Simulation summary

With one-shot HSE06 on r2SCAN+rVV10 orbitals and geometries, we obtain for a free-standing (111) slab of polar orthorhombic (Pca21) HfO2 with 6 cation layers (c-axis polarization, 1×2 cell (90 Å²) containing 1 O vacancy and 2 Y in place of Hf, the dopants in the outermost cation plane on the P+ side, with 2 OH⁻ adsorbed on P+ and 2 H⁺ on P−) (remark: not checked against measurements; sensitive to the arrangement of H; the k-mesh can miss a band edge) an ionisation energy (polarization's positive face) of 7.41 eV, an ionisation energy (polarization's negative face) of 7.05 eV, an electron affinity (polarization's positive face) of 1.43 eV, an electron affinity (polarization's negative face) of 1.07 eV and a calculated band gap (counting any surface states) of 5.98 eV.

Calculations on polar orthorhombic (Pca21) ZrO2 with Er on 6.25% of the cation sites and compensating vacancies on 1.56% of the O sites ((111) film at +2% biaxial strain, one quasi-random Zr30Er2O63 cell, uniform polarization reversal with oxygen crossing the cation planes, through Pbcm) with r2SCAN+rVV10 (remark: 4f levels left out) yield a volume per cation site (at the transition state) of 34.43 Å³ and a calculated band gap (at the transition state) of 3.71 eV.

With r2SCAN+rVV10, we obtain for initially bare cubic TaN(100), after adsorbing 7.8 H per nm² (0.77 nm² cell) (remark: a rebuilt layer, which a real surface needn't reach; r2SCAN+rVV10's magnetism here may be an artefact; the starting surface has a lower form) a mean Bader charge (added H bonded to 2 Ta) of -0.55 e and a mean H-Ta bond length (added H bonded to 2 Ta) of 1.930 Å.

With LDA, we obtain for AlN with dual cation substitution by Sr (8.33%) and Ge (8.33%) in the layered-hexagonal (h-BN-type) phase, layers held planar (σ = 0, single SQS configuration, Al40Sr4Ge4N48) (remark: not checked against measurements) an energy relative to the wurtzite phase of 274.5 meV per formula unit.

With r2SCAN, we obtain for Ag substituting for Ga in monoclinic GaAl7N8 (Cm) (ordered alloy) (remark: the spin is unsure) a unpaired electrons (charge -1) of 1 and a unpaired electrons (charge -2) of 0.0.

Calculations on an O atom (bonded to 2 Ga and 1 Zn; 3.22 Å from the defect) at an O vacancy holding one H (charge +1; as H on metal; the missing O was bonded to 1 Ga and 2 Zn; nearest metals Zn at 2.0 Å, Ga at 2.1 Å, Zn at 2.3 Å, Ga at 2.9 Å and Ga at 3.2 Å) in a-GaZnO (Ga:Zn = 1:1) with r2SCAN (remark: such values missed their lab check; a learned potential made the glass) yield a quadrupole coupling C_Q of ¹⁷O of -5.59 MHz and a field-gradient asymmetry η of 0.77.

With r2SCAN+rVV10, we obtain for zinc blende GaN with Be on 12.5% of the cation sites and Sn on 12.5% of the cation sites (stress-free, one quasi-random Ga36Be6Sn6N48 cell) (remark: not checked against measurements) a lattice constant a of 4.484 Å.

Calculations on a complex of Al substituting for Zr and W substituting for Hf in HfZrO4 (Pc) (polar orthorhombic phase, Hf and Zr in alternate (001) planes, charge 0, spin 1/2, about C1 symmetry, nucleus: Hf with 7 O at 2.03 to 2.35 Å, 3.51 Å from the atom with the most spin) with r2SCAN on HSE06 geometries yield a net spin on the atom (in its Voronoi cell) of 0.003 electrons.

With PBEsol, we obtain for the band of the Hf-O stretch of O bonded to Hf and Mo (mixed with the Mo-O stretch of O bonded to three Hf and Mo; the higher in wavenumber of 2 such; one mode per cell) at the reacting site after the step O-MoO2Cl* + H2O → O-MoO2(OH)* + HCl (earlier: MoO2Cl2 binds at O-H and loses Cl as HCl) on hydroxylated monoclinic HfO2(-111), with 2.3 terminal OH and 2.3 bridging OH per nm² (1.3 nm² cell) (remark: such values missed their lab check in r2SCAN+rVV10; the product may have lower forms) a harmonic wavenumber of 483 cm-1.

Calculations on a Zn atom (bonded to 4 O and 1 H; to 4 O without the defect; 1.76 Å from the defect) at interstitial H (charge -1; as H on metal; nearest metals Zn at 1.7 Å, Zn at 1.8 Å, Zn at 1.9 Å, Zn at 2.4 Å and Ga at 3.1 Å) in amorphous In-Ga-Zn oxide (In:Ga:Zn = 1:3:6) with r2SCAN (remark: not checked against measurements; a learned potential made the glass; usually not the lowest form at this charge; includes a lasting rearrangement of the glass; without the cell's charged background, about 0.2 eV higher per unit of positive charge; with the core hole its sign may differ) yield an initial-state Zn 1s binding-energy shift (relative to its element's mean in the defect-free film) of 0.19 eV and an initial-state Zn 1s binding-energy shift (relative to the same atom without the defect) of 0.13 eV.

With r2SCAN, we obtain for an O atom (bonded to 2 Ga and 1 Zn; 3.08 Å from the defect) at interstitial H (charge -1; as a hydroxyl; nearest metals Zn at 2.3 Å, Ga at 2.4 Å, Zn at 2.9 Å, Ga at 2.9 Å and Ga at 3.1 Å) in a-GaZnO (Ga:Zn = 2:1) (remark: such values missed their lab check; a learned potential made the glass; metals trap two of the electrons; includes a lasting rearrangement of the glass) a quadrupole coupling C_Q of ¹⁷O of 5.39 MHz and a field-gradient asymmetry η of 0.27.

Calculations on a C atom (in C2H6In; bonded to 3 H and In; one of 2 alike) of reacted InMe3 (split into C2H6In (on Ge) and CH3 (on Ge)) on Ge(100)-(2×1):H with H–Ge–Ge–H dimers (at a coverage of 0.78/nm²) with HSE06 ΔSCF on r2SCAN+rVV10 geometries (remark: its lab check passed, but had no case like this; other products may be lower) yield a core-level C 1s binding energy (from the vacuum level of the adsorbate-free surface, calibrated to one measured line) of 288.45 eV.

With r2SCAN+rVV10, we obtain for BaTiO3 perovskite with 1 Mg on Ti sites and 1 oxygen vacancy per 8 f.u. (most stable configuration found, cell and ions fully relaxed, Cm symmetry) (remark: not checked against measurements) a largest displacement of O from its ideal site of 0.14 Å.

Calculations on Al- and Ta-codoped o-Hf0.5Zr0.5O2 (Pca2₁), Al at 6.25% and Ta at 6.25% of the cation sublattice ((001) epitaxial film, biaxial strain of -2%, alloy modelled by one Hf14Zr14Al2Ta2O64 SQS, spatially uniform switching via a tetragonal structure) with LDA (remark: the same calculation in r2SCAN+rVV10 missed its lab check; the tetragonal structure is distorted; real films switch at far lower fields) yield an intrinsic coercive field from the path's steepest slope (forward) of 14.2 MV/cm and an intrinsic coercive field from the path's steepest slope (backward) of 17.3 MV/cm.

Calculations on Ca- and W-codoped o-HfO2 (Pca2₁), Ca at 6.25% and W at 6.25% of the cation sublattice (σ = 0, single SQS configuration, Hf28Ca2W2O64) with r2SCAN+rVV10 (remark: not checked against measurements) yield a mean optical permittivity of 4.83.

Calculations on CH3CH(CH3)NC(C)NCH(CH3)CH3 adsorbed on Co/Si-terminated CoSi2(110) with RPBE//rev-vdW-DF2 (remark: the same calculation in rev-vdW-DF2 missed its lab check) yield a formation energy (against CH4(g), NH3(g) and H2(g)) of 9.72 eV.